Calculated properties

the gas-phase dissociative electron attachment e⁻ + 2-C4F8 → CF3CFCFCF2⁻ + F (parent molecule: (E)-octafluoro-2-butene) was studied in r2SCAN-D4//ωB97X-D3(BJ) (remark: not checked against measurements), where its thermodynamic energy threshold E_thr at 0 K equals 2.72 eV.